Computed values

crystal & symmetry & system & functional & remark & distance from the Sn atom to its nearest neighbour, N (charge 0) [Å] & displacement of the Sn atom from the lattice site (charge 0) [Å] \\
\hline
monoclinic YAl3N4 & #8 & Sn_Y, an ordered alloy & r2SCAN & this charge state isn't settled & 2.08 & 0.23 \\